Calculated properties

Formula & Symmetry & Case & Theory & Result \\
\hline
intermetallic YSc$_2$Al(110) & P4mm, tetragonal & 7.0 Å film & PBEsol & WF 3.27 eV \\
Mo$_2$V$_2$S$_7$Se & P1, triclinic & Ta-on-Mo substitution (next to 5 S and 1 Se), 1 in 4 & rVV10 & DOS within ~0.4 eV of E$_F$ 0.608 states/eV per atom; spin polarisation of the electronic states near the Fermi level -1.87 %; cell spin magnetic moment 1.168 μ_B; highest spin magnetic moment among all atomic sites 0.374 μ_B \\
scandium nickel aluminum silicide Sc$_3$NiAl$_3$Si$_2$ & P$\bar{6}$2m, hexagonal & (10$\bar{1}$0) surface, 22.7 Å film & HSE06 & WF 3.38 eV \\
intermetallic BaAu$_2$AgGa(100) & I$\bar{4}$m2, tetragonal & 4.4 Å film & r2SCAN & surface energy 0.73 J/m^2 \\